We ran r²SCAN on tetragonal BaGeLi2Te4 (I-42m, No. 121) and found that its high-frequency dielectric constant ε_∞ (r2SCAN) is 6.51.
When Mn6GaGe (P-6m2) is calculated with r²SCAN, the average energy of a set of vacancies is 1.00 eV.
We ran r2SCAN+U on monoclinic CoO6TeZn2 (C2/c, No. 15) and found that its theoretical density is 6.08 g cm⁻³ and its energy relative to the most stable decomposition products is 15 meV per atom.
When the cubic ordered Mg0.75Zn0.25Se(110) surface (P-43m, No. 215) is calculated with r²SCAN, the r2SCAN molecular adsorption energy of H2 is -0.23 eV.
When scheelite-type strontium tungstate is calculated with DD-RSH-CAM with spin-orbit coupling, the calculated energy gap is 7.9 eV.
When tetragonal AuCd8Te32Zn23 (P-42m, No. 111) is calculated with r2SCAN+rVV10, the magnetic moment per atom is 0.0 μB per atom.
We ran r2SCAN+rVV10 on Mo3Zn2N (P4132) and found that its atomic volume is 13 Å^3/atom.
When orthorhombic Al5Ca2Rh3 (Ibam, No. 72) is calculated with r²SCAN, the theoretical density is 4.83 g cm⁻³, the energy relative to the most stable decomposition products is 97 meV per atom, the atomisation energy per atom is 4.58 eV/atom and the DOS at the Fermi level is 0.54 per eV per atom.
We ran r²SCAN on KNaGa2O4 (I-4) and found that its magnetic moment per atom is 0.0 μB per atom.
We ran r2SCAN+rVV10 on tetradymite-type Bi2Te2Se (R-3m) and found that its exfoliation energy is 18.6 meV/Å^2.
When trigonal dysprosia (Dy2O3) (P-3m1, No. 164) (start: r²SCAN) is calculated with G₀W₀@r2SCAN (remark: 4f levels left out), the minimum over k of E_c(k) − E_v(k) in r2SCAN-based G0W0 is 6.47 eV and the ΔE_g (direct minus fundamental, G0W0 from r²SCAN) is 0.09 eV. Experimentally, Dy2O3 (Ia-3) has a band gap of 5.0 eV.
We ran r²SCAN on orthorhombic Ge3Ir2Sc3 (Cmcm, No. 63) and found that its shear modulus is 54 GPa and its elastic modulus is 144 GPa.
When tetragonal Ga5NiNp (P4/mmm, No. 123) is calculated with r²SCAN, the ΔH_f is -0.4 eV/atom.
We ran HSE on cubic ordered Cd0.9375Zn0.0625O (Im-3m, No. 229) and found that its calculated energy gap is 0.9 eV.
We ran r2SCAN+rVV10 on Sr2PtZn (R3m) and found that its compression modulus is 29 GPa.
When rhombohedral ordered CdTe0.8S0.2 (R3m, No. 160) is calculated with r2SCAN+rVV10, the theoretical density is 5.62 g cm⁻³, the energy relative to the most stable decomposition products is 32 meV per atom and the atomisation energy per atom is 2.50 eV/atom.